Crystal  System  Method  Remark  Result
reaction Ni(CH3CH(CH2)CH3)Cl* → NiCl* + CH3CH(CH2)CH3* on Al-terminated NiAl(100)  -  RPBE//rev-vdW-DF2  this method puts whole depositions too far uphill  reaction energy (each species adsorbed separately) -0.38 eV
amorphous form of InGaZnO4  O atom (bonded to 1 In, 1 Ga and 1 Zn; 2.84 Å from the defect) at an O vacancy with one H 4.2 Å away (charge -1; as H on metal; the missing O was bonded to 2 In, 1 Ga and 1 Zn; the metals nearest to the vacant site are In at 1.6 Å, In at 2.0 Å, Zn at 2.2 Å, Ga at 3.3 Å and Ga at 3.4 Å)  LAK on r²SCAN geometries  such values missed their lab check; a learned potential made the glass; metals trap two of the electrons, and in HSE06 such forms are almost never as stable as charge +1  quadrupole coupling C_Q of ¹⁷O 3.82 MHz
amorphous Si3N4 with 4.3 F and 4.3 NH per nm²  etch step (*N)SiF3 + Cl(g) → *N• + SiClF3(g) (Cl• breaking the last Si-N back bond, from the Si side; once the site has reacted with 2 HF), at a site where one Si atom starts bonded to F at 1.57, F at 1.58, F at 1.58, N at 1.67 Å, 1.16 nm² cell  HSE06-D3(BJ)//r²SCAN+rVV10  not checked against measurements; its edge-sharing tetrahedra may be unusually reactive; one patch of a glass that a learned potential made; one site of one small amorphous model; the product is barely a minimum; the surface is metastable, as it has a lower form  desorption energy of the gaseous product 0.47 eV
interstitial W in amorphous Ta3N5  charge +4, Fermi level at mid-gap, mean over cells' lowest sites  DD-PBE0 on r²SCAN geometries  not checked against measurements; a learned potential made the glass; charge or spin leaves the guest in some cells; the glass settled further in some cells; an electronic state is unsure  solution energy (against a free W atom) -11.65 eV